Relaxed structures from a DFT study of an O vacancy near the interface of SiO2 on the polar faces of 4H-SiC

They can include metastable forms and reference structures, such as a clean host or a free molecule. Learned potentials proposed many of the starting structures, and made any amorphous part.

A reaction's end (C91H10O63Si120), relaxed in r2SCAN:
284
Lattice="11.0972 0 0 -0.4268 11.089 0 -0.8096 0.6209 25.9901" pbc="T T T"
C 4.955 1.675 0.659
C 4.114 4.632 0.712
C 6.197 6.878 0.739
C 3.214 7.614 0.661
C 8.296 9.06 0.705
C 10.882 0.129 0.775
C 7.989 1.057 0.752
C 1.93 2.398 0.794
C 10.049 3.066 0.804
C 7.068 3.912 0.801
C 1.013 5.31 0.759
C 9.223 6.088 0.809
C 0.214 8.303 0.812
C 5.329 9.831 0.804
C 2.346 10.567 0.773
Si 2.793 5.855 1.25
Si 3.659 2.926 1.315
Si 7.056 10.34 1.293
Si 1.493 0.674 1.393
Si 6.63 2.201 1.358
Si 0.641 3.59 1.407
Si 8.772 4.338 1.397
Si 5.78 5.142 1.36
Si -0.189 6.598 1.445
Si 7.888 7.343 1.357
Si 4.912 8.094 1.357
Si 1.933 8.819 1.353
Si 10.011 9.515 1.381
Si 4.059 11.057 1.369
Si 9.662 1.379 1.509
C 6.619 2.164 3.247
C 3.643 2.897 3.223
C 2.769 5.858 3.185
C 7.909 7.334 3.245
C 4.905 8.082 3.241
C 1.931 8.814 3.246
C 7.057 10.325 3.209
C 1.494 0.677 3.275
C 9.627 1.399 3.343
C 0.646 3.618 3.285
C 8.765 4.372 3.274
C 5.772 5.13 3.252
C -0.196 6.584 3.301
C 10.024 9.533 3.266
C 4.059 11.051 3.251
Si 6.194 0.442 3.873
Si 3.207 1.183 3.885
Si 0.235 1.904 3.934
Si 8.324 2.647 3.899
Si 5.338 3.4 3.872
Si 2.364 4.134 3.857
Si 10.472 4.856 3.904
Si 7.473 5.611 3.88
Si 4.477 6.353 3.855
Si 1.518 7.085 3.878
Si 9.608 7.817 3.898
Si 6.619 8.581 3.85
Si 3.632 9.317 3.876
Si 0.642 10.035 3.888
Si 8.75 10.761 3.909
C 6.189 0.426 5.767
C 3.202 1.174 5.783
C 0.22 1.904 5.808
C 8.317 2.642 5.781
C 5.336 3.388 5.769
C 2.362 4.132 5.761
C 10.464 4.859 5.784
C 7.47 5.609 5.769
C 4.475 6.353 5.755
C 1.509 7.085 5.77
C 9.605 7.818 5.782
C 6.612 8.574 5.751
C 3.627 9.312 5.772
C 0.639 10.037 5.784
C 8.743 10.763 5.79
Si 1.498 0.673 6.416
Si 9.597 1.403 6.396
Si 6.607 2.146 6.392
Si 3.633 2.897 6.402
Si 0.657 3.636 6.394
Si 8.749 4.371 6.387
Si 5.754 5.121 6.377
Si 2.781 5.854 6.398
Si -0.2 6.589 6.385
Si 7.886 7.338 6.38
Si 4.906 8.077 6.385
Si 1.924 8.809 6.401
Si 10.028 9.54 6.41
Si 7.034 10.286 6.407
Si 4.056 11.031 6.405
C 1.491 0.675 8.303
C 9.589 1.397 8.269
C 6.598 2.133 8.275
C 3.629 2.89 8.298
C 0.655 3.634 8.27
C 8.744 4.365 8.264
C 5.744 5.12 8.259
C 2.773 5.851 8.293
C -0.203 6.591 8.26
C 7.876 7.342 8.257
C 4.903 8.074 8.279
C 1.919 8.807 8.29
C 10.023 9.543 8.296
C 7.028 10.287 8.302
C 4.05 11.025 8.3
Si 9.173 6.122 8.843
Si 7.887 0.924 8.93
Si 4.899 1.655 8.948
Si 1.922 2.406 8.928
Si 10.047 3.112 8.859
Si 7.005 3.865 8.853
Si 4.05 4.615 8.922
Si 1.062 5.355 8.915
Si 6.177 6.839 8.905
Si 3.203 7.579 8.92
Si 0.21 8.309 8.913
Si 8.308 9.054 8.921
Si 5.323 9.791 8.937
Si 2.345 10.53 8.926
Si -0.653 11.273 8.92
C 10.049 3.098 10.717
C 6.989 3.853 10.706
C 9.166 6.124 10.693
C 7.884 0.926 10.843
C 1.914 2.411 10.828
C 4.049 4.612 10.823
C 1.055 5.35 10.818
C 6.172 6.835 10.806
C 3.202 7.584 10.818
C 0.2 8.302 10.805
C 8.301 9.051 10.818
C 5.318 9.788 10.845
C 2.335 10.53 10.814
C -0.663 11.278 10.813
C 4.893 1.647 10.874
Si 8.736 4.358 11.119
Si 1.478 0.679 11.415
Si 0.603 3.623 11.439
Si 5.776 5.097 11.407
Si 2.775 5.859 11.425
Si -0.253 6.566 11.407
Si 7.887 7.304 11.411
Si 1.904 8.806 11.428
Si 10.018 9.547 11.414
Si 9.591 1.429 11.465
Si 6.612 2.167 11.467
Si 3.613 2.897 11.483
Si 4.905 8.066 11.48
Si 7.025 10.285 11.463
Si 4.027 10.998 11.495
C 8.736 4.34 12.844
C 1.476 0.676 13.271
C 5.815 5.083 13.297
C 2.792 5.872 13.303
C -0.285 6.535 13.312
C 7.901 7.273 13.311
C 1.878 8.797 13.304
C 10.014 9.559 13.286
C 9.583 1.453 13.445
C 6.618 2.179 13.407
C 3.59 2.909 13.427
C 0.562 3.62 13.372
C 4.914 8.055 13.432
C 7.016 10.284 13.357
C 4.015 10.976 13.423
Si 7.639 5.438 13.825
Si 8.357 2.879 13.901
Si 2.264 4.191 13.916
Si 10.203 4.79 13.856
Si 4.54 6.296 13.931
Si 1.429 7.064 13.881
Si 9.597 7.816 13.875
Si 0.616 10.045 13.894
Si 6.159 0.432 13.99
Si 3.158 1.147 13.967
Si 0.228 1.878 13.985
Si 5.336 3.412 13.969
Si 6.656 8.528 13.986
Si 8.728 10.779 13.954
Si 3.546 9.207 14.065
C 8.732 4.402 15.17
H 1.29 7.126 15.328
O 2.052 4.52 15.488
O 9.53 7.951 15.511
O 0.665 10.216 15.541
O 6.015 0.456 15.608
O 2.944 1.038 15.604
O 0.423 1.671 15.649
O 5.429 3.611 15.612
O 4.706 6.147 15.576
O 6.97 8.565 15.624
O 8.726 10.518 15.589
O 3.294 8.901 15.686
Si 1.514 0.553 16.225
Si 8.469 9.008 16.156
H 8.724 4.442 16.256
Si 5.06 4.883 16.54
H 10.303 1.75 16.976
Si 2.273 5.099 16.958
O 2.321 6.711 17.137
Si 2.985 8.21 17.143
Si 6.113 0.789 17.17
O 7.352 1.796 17.375
O 3.731 4.556 17.417
O 4.795 1.578 17.722
O 6.142 5.219 17.695
O 8.693 8.955 17.732
O 9.941 1.517 17.843
O 1.157 4.267 17.789
O 1.183 11.496 17.829
O 4.422 8.166 17.883
O 5.895 10.443 17.909
O 1.981 9.078 18.075
Si 8.569 2.134 18.378
O 8.663 3.757 18.535
O 8.809 6.473 18.73
Si 5.458 9.093 18.699
Si 1.394 10.312 18.948
Si 8.297 7.999 18.968
Si 4.345 2.267 19.117
O 6.687 8.111 19.076
O 2.756 2.57 19.178
Si 1.515 3.6 19.215
Si 5.748 5.071 19.288
Si 8.593 5.057 19.5
O 5.136 3.599 19.566
O -0.033 10.027 19.64
O 8.2 1.409 19.781
H 4.789 6.071 19.758
O 0.257 2.9 19.948
O 1.879 4.943 20.055
O 4.785 9.593 20.073
O 4.79 1.214 20.249
O 7.113 5.156 20.154
O 2.41 10.644 20.192
O 8.974 8.574 20.303
O 9.701 4.86 20.661
Si 3.955 10.816 20.711
Si 10.05 9.651 20.843
Si -0.577 3.56 21.19
Si 8.658 1.141 21.304
H 3.8 4.535 21.322
O 9.22 10.94 21.385
Si 1.705 5.171 21.64
O 9.512 2.451 21.761
O 1.292 6.7 21.86
O -0.201 8.925 22.02
O 3.235 4.695 22.091
O 7.303 0.983 22.201
O 0.563 4.149 22.217
O 4.426 10.837 22.265
Si 0.283 7.587 22.78
Si 6.004 0.554 23.099
O 10.07 6.699 23.167
H 3.616 3.97 23.262
O 5.233 1.799 23.819
O 8.883 4.463 24.111
O 1.131 7.958 24.089
O 9.833 2.064 24.34
O 3.761 3.834 24.274
O 4.053 8.301 24.29
O 6.711 8.297 24.3
O 8.684 10.451 24.331
O 6.119 10.733 24.311
O 0.02 11.218 24.348
O 2.659 1.535 24.365
O 5.063 5.984 24.437
O 2.406 10.065 24.379
Si 9.65 5.873 24.488
Si 4.033 2.273 24.794
Si 3.414 5.535 24.784
Si 2.506 8.483 24.785
Si 7.294 9.745 24.841
Si 5.372 7.52 24.854
Si 1.526 11.273 24.92
Si 9.663 11.648 24.903
Si 8.846 3.135 25.069
O 7.496 2.144 25.338
O -0.045 5.665 25.317
O 8.605 6.781 25.344
H 1.057 3.039 25.687
H 6.25 4.56 25.696
H -0.611 8.871 25.706
H 4.479 10.442 25.702

A reaction's end (C91H10O63Si120), relaxed in r2SCAN:
284
Lattice="11.0972 0 0 -0.4268 11.089 0 -0.8096 0.6209 25.9901" pbc="T T T"
C 3.19 7.61 0.636
C 7.981 1.053 0.746
C 4.943 1.659 0.654
C 4.12 4.626 0.703
C 6.182 6.869 0.734
C 8.284 9.05 0.7
C 10.87 0.123 0.772
C 1.923 2.392 0.788
C 10.042 3.062 0.8
C 7.061 3.904 0.806
C 1.006 5.306 0.752
C 9.21 6.08 0.813
C 0.201 8.296 0.805
C 5.318 9.823 0.793
C 2.335 10.559 0.767
Si 2.787 5.85 1.238
Si 3.656 2.904 1.312
Si 4.896 8.09 1.346
Si 1.916 8.816 1.349
Si 7.046 10.335 1.285
Si 1.482 0.667 1.388
Si 6.614 2.188 1.353
Si 0.634 3.584 1.401
Si 8.767 4.33 1.4
Si 5.782 5.139 1.375
Si -0.199 6.592 1.444
Si 7.878 7.338 1.356
Si 9.998 9.509 1.377
Si 4.051 11.054 1.361
Si 9.653 1.374 1.505
C 6.612 2.158 3.244
C 3.639 2.893 3.218
C 2.766 5.852 3.173
C 7.899 7.329 3.242
C 4.895 8.077 3.231
C 1.923 8.808 3.239
C 7.049 10.32 3.202
C 4.051 11.043 3.246
C 1.487 0.672 3.27
C 9.62 1.395 3.339
C 0.641 3.615 3.279
C 8.76 4.366 3.274
C 5.767 5.123 3.255
C -0.202 6.579 3.299
C 10.016 9.528 3.261
Si 6.61 8.577 3.845
Si 6.186 0.436 3.87
Si 3.201 1.177 3.881
Si 0.229 1.9 3.93
Si 8.317 2.64 3.898
Si 5.333 3.392 3.872
Si 2.359 4.129 3.852
Si 10.467 4.85 3.903
Si 7.47 5.606 3.882
Si 4.471 6.349 3.853
Si 1.512 7.08 3.873
Si 9.601 7.813 3.896
Si 3.624 9.313 3.872
Si 0.635 10.031 3.884
Si 8.743 10.757 3.904
C 6.606 8.57 5.745
C 6.184 0.422 5.763
C 3.198 1.172 5.778
C 0.216 1.901 5.804
C 8.313 2.638 5.779
C 5.332 3.385 5.767
C 2.359 4.129 5.756
C 10.46 4.855 5.781
C 7.466 5.605 5.767
C 4.471 6.35 5.751
C 1.506 7.081 5.764
C 9.6 7.814 5.779
C 3.622 9.308 5.768
C 0.635 10.034 5.78
C 8.739 10.76 5.786
Si 1.494 0.67 6.413
Si 9.593 1.4 6.394
Si 6.603 2.141 6.391
Si 3.629 2.894 6.4
Si 0.654 3.632 6.393
Si 8.745 4.367 6.386
Si 5.75 5.118 6.376
Si 2.777 5.85 6.396
Si -0.203 6.585 6.383
Si 7.882 7.335 6.377
Si 4.901 8.074 6.382
Si 1.92 8.805 6.398
Si 10.025 9.537 6.407
Si 7.03 10.283 6.404
Si 4.052 11.028 6.402
C 1.489 0.673 8.301
C 9.588 1.395 8.266
C 6.596 2.131 8.272
C 3.627 2.888 8.295
C 0.654 3.632 8.268
C 8.742 4.363 8.261
C 5.742 5.118 8.257
C 2.771 5.849 8.29
C -0.204 6.589 8.257
C 7.874 7.34 8.252
C 4.901 8.072 8.275
C 1.917 8.805 8.287
C 10.022 9.541 8.292
C 7.027 10.285 8.297
C 4.048 11.024 8.297
Si 9.172 6.12 8.841
Si 7.886 0.922 8.928
Si 4.897 1.653 8.947
Si 1.921 2.404 8.928
Si 10.047 3.11 8.858
Si 7.004 3.863 8.851
Si 4.048 4.613 8.922
Si 1.061 5.353 8.915
Si 6.176 6.838 8.903
Si 3.201 7.577 8.919
Si 0.209 8.307 8.912
Si 8.308 9.052 8.917
Si 5.321 9.789 8.934
Si 2.343 10.529 8.925
Si -0.654 11.271 8.918
C 10.052 3.097 10.715
C 6.99 3.852 10.702
C 9.167 6.124 10.689
C 7.885 0.926 10.839
C 1.915 2.411 10.829
C 4.049 4.612 10.823
C 1.056 5.348 10.818
C 6.173 6.835 10.802
C 3.203 7.582 10.818
C 0.201 8.301 10.802
C 8.303 9.049 10.812
C 5.318 9.788 10.84
C 2.335 10.529 10.813
C -0.662 11.277 10.81
C 4.892 1.648 10.873
Si 8.737 4.358 11.116
Si 1.479 0.679 11.416
Si 0.605 3.622 11.444
Si 5.777 5.097 11.404
Si 2.775 5.857 11.43
Si -0.252 6.566 11.407
Si 7.888 7.304 11.408
Si 1.905 8.806 11.428
Si 10.02 9.546 11.412
Si 9.593 1.429 11.464
Si 6.613 2.167 11.465
Si 3.613 2.898 11.488
Si 4.906 8.066 11.477
Si 7.027 10.283 11.456
Si 4.029 10.999 11.494
C 8.739 4.341 12.84
C 1.48 0.677 13.272
C 5.818 5.084 13.29
C 2.793 5.871 13.31
C -0.283 6.536 13.312
C 7.904 7.274 13.307
C 1.882 8.798 13.303
C 10.018 9.56 13.283
C 7.023 10.282 13.345
C 9.587 1.454 13.441
C 6.621 2.179 13.403
C 3.592 2.913 13.435
C 0.565 3.621 13.379
C 4.918 8.058 13.426
C 4.02 10.979 13.422
Si 7.641 5.439 13.82
Si 8.36 2.881 13.898
Si 2.265 4.194 13.938
Si 10.204 4.791 13.856
Si 4.546 6.3 13.926
Si 1.431 7.067 13.886
Si 9.599 7.818 13.874
Si 0.62 10.046 13.895
Si 8.732 10.78 13.947
Si 6.17 0.428 13.981
Si 3.162 1.149 13.969
Si 0.23 1.878 13.991
Si 5.342 3.415 13.971
Si 6.661 8.529 13.982
Si 3.551 9.211 14.063
C 8.732 4.406 15.165
H 1.291 7.131 15.333
O 2.042 4.519 15.515
O 9.533 7.956 15.508
O 0.669 10.214 15.541
O 6.063 0.427 15.598
O 2.948 1.036 15.604
O 5.454 3.624 15.61
O 4.724 6.16 15.566
O 6.978 8.57 15.618
O 8.731 10.526 15.581
O 0.424 1.667 15.654
O 3.303 8.914 15.684
Si 1.52 0.55 16.228
Si 8.475 9.017 16.153
H 8.72 4.446 16.251
Si 5.097 4.905 16.535
H 10.34 1.737 17.038
Si 2.306 5.113 16.979
O 2.349 6.726 17.134
Si 3.009 8.225 17.146
Si 6.174 0.763 17.158
O 7.4 1.791 17.356
O 3.772 4.573 17.41
O 4.838 1.518 17.695
O 6.185 5.267 17.671
O 8.709 8.981 17.727
O 1.187 11.494 17.83
O 9.97 1.525 17.907
O 1.222 4.314 17.877
O 4.453 8.179 17.868
O 5.973 10.426 17.907
O 2.008 9.089 18.086
Si 8.588 2.175 18.38
O 8.704 3.801 18.477
O 8.869 6.51 18.719
Si 5.498 9.086 18.694
Si 8.33 8.021 18.966
Si 1.423 10.324 18.959
Si 4.431 2.241 19.086
O 2.842 2.534 19.137
O 6.718 8.097 19.076
Si 1.642 3.597 19.268
Si 5.803 5.06 19.268
O 5.277 3.548 19.462
Si 8.649 5.083 19.468
O 0.006 10.045 19.675
O 8.177 1.531 19.809
H 4.82 6.019 19.762
O 0.372 2.923 20.004
O 2.135 4.867 20.147
O 7.172 5.174 20.13
O 4.817 9.585 20.064
O 4.869 1.202 20.233
O 2.453 10.663 20.189
O 8.99 8.621 20.301
O 9.769 4.883 20.613
Si 4.002 10.818 20.701
Si 10.038 9.722 20.849
Si -0.496 3.618 21.201
Si 8.669 1.238 21.316
O 9.206 11.021 21.347
Si 1.726 5.354 21.621
O 1.056 6.82 21.624
O 9.573 2.52 21.77
H 3.845 4.884 22.004
O -0.289 9.05 22.108
O 7.331 1.059 22.238
O 0.621 4.277 22.214
O 4.47 10.839 22.256
O 3.17 5.469 22.359
Si 0.207 7.651 22.724
Si 6.021 0.585 23.101
O 10.022 6.754 23.182
O 5.228 1.792 23.835
O 1.188 7.89 23.99
O 8.883 4.468 24.11
O 9.819 2.057 24.336
O 3.712 3.8 24.269
O 3.981 8.21 24.282
O 6.667 8.293 24.296
O 2.381 10.079 24.349
O 8.675 10.433 24.329
O 6.123 10.736 24.304
O 2.635 1.53 24.356
H 2.408 6.041 24.413
O 5.059 5.968 24.419
O 0.001 11.207 24.352
Si 9.633 5.888 24.484
Si 4.002 2.301 24.759
Si 3.588 5.299 24.821
Si 2.466 8.523 24.767
Si 7.28 9.736 24.835
Si 5.339 7.514 24.856
Si 1.506 11.287 24.916
Si 9.645 11.64 24.899
Si 8.838 3.135 25.063
O 7.489 2.146 25.336
O -0.054 5.687 25.305
O 8.577 6.777 25.349
H 1.058 3.031 25.681
H 6.261 4.544 25.701
H -0.63 8.866 25.699
H 4.472 10.449 25.691

A reaction's end (C91H10O63Si120), relaxed in HSE06:
284
Lattice="11.0972 0 0 -0.4268 11.089 0 -0.8096 0.6209 25.9901" pbc="T T T"
C 3.99 4.636 0.467
C 4.904 1.647 0.637
C 7.934 1.042 0.738
C 0.937 5.294 0.734
C 6.117 6.847 0.682
C 3.141 7.625 0.663
C 8.237 9.02 0.705
C 10.813 0.104 0.783
C 1.847 2.371 0.767
C 9.984 3.045 0.799
C 6.996 3.888 0.762
C 9.156 6.062 0.794
C 0.154 8.286 0.818
C 5.276 9.814 0.785
C 2.287 10.554 0.784
Si 3.586 2.903 1.221
Si 2.715 5.849 1.185
Si 6.567 2.176 1.348
Si 5.683 5.117 1.259
Si 7.818 7.308 1.337
Si 4.852 8.081 1.338
Si 7.005 10.321 1.276
Si 1.424 0.654 1.394
Si 0.575 3.573 1.397
Si 8.703 4.316 1.383
Si -0.258 6.58 1.438
Si 1.865 8.815 1.368
Si 9.947 9.49 1.388
Si 4.008 11.047 1.361
Si 9.601 1.359 1.51
C 2.724 5.839 3.131
C 6.569 2.149 3.232
C 3.592 2.897 3.154
C 5.694 5.105 3.174
C 7.849 7.311 3.223
C 4.858 8.068 3.218
C 1.88 8.802 3.247
C 7.011 10.309 3.193
C 4.013 11.037 3.239
C 1.442 0.663 3.269
C 9.577 1.384 3.341
C 0.593 3.604 3.27
C 8.708 4.354 3.256
C -0.246 6.566 3.29
C 9.973 9.515 3.266
Si 5.283 3.385 3.834
Si 2.317 4.122 3.823
Si 7.407 5.588 3.841
Si 4.425 6.336 3.819
Si 6.571 8.567 3.833
Si 6.149 0.427 3.86
Si 3.162 1.177 3.854
Si 0.187 1.891 3.927
Si 8.273 2.631 3.888
Si 10.419 4.84 3.891
Si 1.472 7.067 3.856
Si 9.555 7.796 3.886
Si 3.587 9.305 3.865
Si 0.593 10.022 3.887
Si 8.702 10.746 3.903
C 5.295 3.378 5.736
C 2.327 4.122 5.732
C 7.422 5.592 5.736
C 4.437 6.34 5.723
C 1.477 7.07 5.748
C 6.575 8.563 5.731
C 6.154 0.415 5.75
C 3.168 1.171 5.756
C 0.184 1.894 5.797
C 8.279 2.63 5.767
C 10.425 4.846 5.767
C 9.567 7.803 5.767
C 3.592 9.302 5.757
C 0.604 10.027 5.778
C 8.707 10.751 5.78
Si 1.467 0.666 6.403
Si 9.562 1.393 6.384
Si 6.569 2.136 6.372
Si 3.597 2.891 6.383
Si 0.625 3.627 6.379
Si 8.71 4.359 6.367
Si 5.712 5.108 6.354
Si 2.748 5.841 6.38
Si -0.232 6.575 6.369
Si 7.848 7.323 6.357
Si 4.87 8.064 6.366
Si 1.893 8.795 6.388
Si 9.994 9.528 6.398
Si 6.999 10.275 6.393
Si 4.022 11.025 6.387
C 8.722 4.358 8.244
C 5.716 5.111 8.237
C -0.22 6.581 8.243
C 7.852 7.332 8.231
C 1.472 0.67 8.291
C 9.568 1.391 8.254
C 6.571 2.126 8.254
C 3.605 2.886 8.281
C 0.637 3.629 8.255
C 2.751 5.841 8.276
C 4.877 8.064 8.261
C 1.9 8.797 8.277
C 10.002 9.534 8.28
C 7.005 10.28 8.282
C 4.026 11.021 8.283
Si 10.033 3.106 8.845
Si 6.984 3.858 8.829
Si 9.155 6.116 8.82
Si 7.866 0.918 8.911
Si 4.874 1.653 8.937
Si 1.903 2.402 8.923
Si 4.026 4.608 8.915
Si 1.046 5.346 8.91
Si 6.156 6.831 8.883
Si 3.182 7.565 8.915
Si 0.191 8.301 8.898
Si 8.288 9.046 8.899
Si 5.301 9.784 8.918
Si 2.326 10.523 8.915
Si -0.672 11.267 8.904
C 10.053 3.095 10.705
C 6.983 3.85 10.677
C 9.162 6.123 10.666
C 7.877 0.924 10.818
C 1.907 2.412 10.828
C 4.037 4.61 10.82
C 1.053 5.343 10.819
C 6.165 6.831 10.777
C 3.193 7.567 10.82
C 0.194 8.296 10.787
C 8.293 9.047 10.791
C 5.308 9.785 10.821
C 2.328 10.525 10.803
C -0.669 11.276 10.793
C 4.878 1.653 10.863
Si 8.732 4.356 11.085
Si 1.472 0.677 11.405
Si 9.587 1.427 11.449
Si 6.606 2.166 11.442
Si 5.771 5.094 11.381
Si -0.257 6.562 11.393
Si 7.881 7.3 11.381
Si 1.898 8.799 11.417
Si 10.013 9.544 11.388
Si 7.02 10.282 11.436
Si 3.601 2.904 11.5
Si 0.605 3.624 11.459
Si 2.765 5.843 11.459
Si 4.903 8.06 11.46
Si 4.025 11.001 11.48
C 8.746 4.341 12.808
C 1.482 0.681 13.26
C 5.824 5.082 13.256
C -0.278 6.532 13.291
C 7.906 7.27 13.274
C 1.886 8.797 13.292
C 10.022 9.559 13.255
C 7.026 10.283 13.324
C 9.588 1.455 13.423
C 6.629 2.181 13.366
C 0.571 3.629 13.416
C 2.792 5.859 13.37
C 4.929 8.056 13.399
C 4.032 10.985 13.405
C 3.589 2.925 13.463
Si 10.198 4.795 13.841
Si 7.643 5.438 13.782
Si 9.602 7.815 13.834
Si 8.361 2.884 13.865
Si 4.571 6.3 13.922
Si 1.426 7.074 13.897
Si 0.624 10.048 13.876
Si 8.737 10.777 13.921
Si 6.184 0.44 13.967
Si 3.169 1.149 13.958
Si 0.23 1.874 13.992
Si 5.36 3.416 13.95
Si 6.674 8.529 13.957
Si 3.569 9.218 14.027
Si 2.254 4.196 14.06
C 8.722 4.408 15.125
H 1.257 7.145 15.345
O 4.85 6.165 15.546
O 9.551 7.941 15.462
O 0.677 10.216 15.518
O 6.115 0.492 15.585
O 2.961 1.029 15.586
O 5.553 3.628 15.577
O 7.01 8.566 15.587
O 3.366 8.949 15.645
O 8.75 10.515 15.551
O 0.433 1.655 15.651
O 2.014 4.468 15.687
Si 8.508 9.005 16.117
Si 1.538 0.542 16.211
H 8.704 4.448 16.21
Si 5.241 4.913 16.509
O 2.524 6.743 17.043
H 10.429 1.769 17.116
Si 2.461 5.138 17.108
Si 3.089 8.259 17.1
Si 6.268 0.782 17.154
O 7.5 1.803 17.374
O 3.939 4.561 17.394
O 6.332 5.272 17.641
O 4.931 1.495 17.745
O 8.807 8.949 17.678
O 1.243 11.487 17.809
O 4.507 8.274 17.861
O 6.11 10.429 17.852
O 10.068 1.562 17.986
O 1.986 9.044 17.981
Si 8.661 2.175 18.436
O 1.614 4.681 18.411
O 8.797 3.796 18.58
Si 5.631 9.104 18.656
O 9.027 6.504 18.76
Si 8.439 8.009 18.934
Si 1.509 10.288 18.897
O 6.823 8.062 18.984
Si 4.604 2.243 19.15
Si 5.945 5.051 19.24
O 3.05 2.659 19.294
O 5.548 3.502 19.423
Si 8.767 5.1 19.542
Si 1.996 3.793 19.727
H 4.891 5.955 19.694
O 0.131 10.053 19.7
O 8.24 1.472 19.831
O 2.661 10.556 20.004
O 7.274 5.256 20.145
O 5.051 9.603 20.063
O 0.616 3.098 20.239
O 5.005 1.185 20.286
O 9.066 8.661 20.256
O 9.847 4.9 20.729
Si 4.128 10.778 20.664
Si -0.952 9.705 20.847
O 2.57 4.651 21.008
H 1.383 1.469 21.136
Si 8.741 1.188 21.334
Si -0.428 3.656 21.366
O 9.309 10.991 21.378
O 1.884 1.046 21.836
O 9.637 2.485 21.756
O 1.236 6.654 21.945
O -0.192 8.939 22.059
O 4.54 10.732 22.233
O 7.401 0.987 22.258
Si 1.853 5.205 22.387
H 1.851 1.653 22.577
O 0.531 4.203 22.587
Si 0.234 7.589 22.805
Si 5.638 11.583 23.077
O 9.995 6.74 23.202
O 5.221 1.635 23.842
O 3.907 3.697 24.143
O 8.824 4.442 24.119
O 1.101 7.888 24.147
O 4.948 5.983 24.242
O 9.736 2.012 24.34
O 3.874 8.177 24.275
O 6.612 8.245 24.287
O 6.14 10.679 24.31
O 2.59 1.56 24.415
O 2.346 10.104 24.364
O 8.674 10.357 24.358
O -0.039 11.217 24.381
Si 3.488 5.205 24.458
Si 9.585 5.856 24.483
Si 4.037 2.226 24.743
Si 5.254 7.488 24.802
Si 2.404 8.564 24.819
Si 7.267 9.667 24.841
Si 1.459 11.296 24.94
Si 9.592 11.607 24.915
Si 8.779 3.107 25.068
O -0.107 5.641 25.311
O 7.429 2.132 25.355
O 8.547 6.757 25.352
H 0.945 2.997 25.665
H 6.214 4.488 25.657
H -0.668 8.866 25.714
H 4.443 10.445 25.683
